{"compound": "otherwise H-covered Si(111)", "system": "reaction SiCl4(g) → SiCl3* + Cl* (dissociative adsorption) at two neighbouring top atoms (bare Si and bare Si), 1.15 nm² cell", "method": "transition-state theory on HSE06-D3(BJ)//r²SCAN+rVV10", "remark": "r2SCAN+rVV10 missed its lab check on barriers", "log₁₀ of the first-order rate constant for reaction from the adsorbed state, in s⁻¹, at 800 °C": 10.3, "log₁₀ of the first-order rate constant for reaction from the adsorbed state, in s⁻¹, at 1000 °C": 10.6}
{"compound": "hydroxylated α-cristobalite SiO2(101) with 4.9 single silanols per nm²", "system": "reaction O-Hf(NEtMe)3* → O-HfH(NEtMe)2* + MeN=CHMe (β-hydride elimination; following O-H* + Hf(NEtMe)4 → O-Hf(NEtMe)3* + HNEtMe; the grafted Hf is bonded to one O and one OH of the surface), 1.63 nm² simulation cell", "method": "transition-state theory on rev-vdW-DF2//r²SCAN+rVV10", "remark": "not checked against measurements; the products lie above the transition state; the saddle may be that of another motion", "log10(k/s⁻¹) at 100 °C": -7.1, "log10(k/s⁻¹) at 200 °C": -2.9, "log10(k/s⁻¹) at 300 °C": -0.1, "log10(k/s⁻¹) at 400 °C": 1.8}
{"compound": "Si0.5Ge0.5(100) (2×1) reconstruction with one Cl on each atom of the dimers", "system": "etch step (*Si)SiCl3 + Cl(g) → *Si• + SiCl4(g) (Cl• breaking the last Si-Si back bond; once the site has reacted with 2 Cl2), in-plane supercell area: 1.22 nm2", "method": "transition-state theory on RPBE//r²SCAN+rVV10", "remark": "r2SCAN+rVV10 missed its lab check on barriers; includes the strain of a crowded layer; one random arrangement of the alloy; semilocal DFT tends to lower or remove radicals' barriers", "log10 of the first-order rate constant in s⁻¹ for reaction of the adsorbed reactant at 25 °C": 2.9, "log10 of the first-order rate constant in s⁻¹ for reaction of the adsorbed reactant at 250 °C": 6.9}